First-principles data

r2SCAN meta-GGA run on Heusler Ir₂MnAl finished: cell volume per atom = 13.7 Å^3/atom